Computed values

We ran r2SCAN on r2SCAN+rVV10 geometries on a C atom (bonded to O and 2 C; one of 2 alike) of intact adsorbed acetylacetone (enol) on fluorinated wurtzite ZnO(10-10), with 11.9 F per nm² (coverage 0.75 per nm²) (remark: the surface is metastable, as it has a lower form; at best metastable, as a reacted form is lower; a bond of the surface opens; less sure, as electrons probably drifted into a level that the hole pulls down) and found that its Bader charge on core-ionised C, counting the hole's positive charge is -0.37 e and its extra electrons in the adsorbate's Bader volumes with the core hole relative to the ground state (overestimate of charge transfer) is 0.23.

When substitutional rhenium on the aluminum site in ordered In0.125Al0.875N [Cm] (alloy with ordered site occupancy, 4b crystallographic site with 4 adjacent nitrogen atoms, 1.90 Å away on average) is calculated with DD-RSH-CAM, the r_min(Re–N), charge state q = +4 is 1.79 Å, the off-centre displacement of the Re atom at charge +4 is 0.04 Å, the r_min(Re–N), charge state q = +3 is 1.84 Å, the off-centre displacement of the Re atom at charge +3 is 0.06 Å, the r_min(Re–N), charge state q = +2 is 1.92 Å and the off-centre displacement of the Re atom at charge +2 is 0.10 Å.

We ran transition-state theory on r2SCAN+rVV10 on the reaction Si-O + CH3OH → Si-OCH3 + H-O of one molecule with one Si-O bond in amorphous carbon-doped silicon oxide (SiCOH) with a methyl/Si molar ratio of unity (represented by Si22C22O33H66) (one bond selected for low E_TS, r = 1.64 Å, θ(Si–O–Si) = 127°, nearest neighbors of attacked Si: 3 O and 1 C, of leaving O: 2 Si) (remark: not checked against measurements; the glass is a bond-switching model; may be several orders of magnitude too high; no tunnelling or back reaction) and found that its log10(k/s⁻¹) at 25 °C, with the molecule already next to the bond is -13.8 and its reaction rate per bond at 25 °C in equilibrium with a gas reservoir at 1 bar (log10 of the value in s⁻¹) is -13.8.

We ran optB88-vdW on rev-vdW-DF2 geometries on an ordered monolayer of the amine C8H19N (R-NH2 → RNH2*, R = octyl) on (111) face of bare gold (5.49 molecules/nm², 2 per cell) (remark: not checked against measurements; without the herringbone reconstruction; not every molecule is bonded to the surface) and found that its average reaction energy per adsorbate (uncoated surface and gas as reference, negative = favourable) is -1.49 eV.